First-principles data

formula & space group & case & functional & surface energy [J m⁻²] \\
\hline
Ca$_{3}$Sc$_{4}$O$_{9}$ & R3 & (10$\bar{1}$7)-oriented surface & r²SCAN & 1.34 \\
Na4Sn2Si3O12 & R-3c & (01-12) surface & r²SCAN & 1.03 \\
Sr$_{2}$Ir$_{5}$Ga$_{2}$ & R$\bar{3}$m & (10$\bar{1}$1)-oriented surface & r²SCAN & 1.58 \\
Ir$_{4}$Cu$_{2}$Ga$_{9}$ & P31m & (11$\bar{2}$1)-oriented surface & r²SCAN & 1.19 \\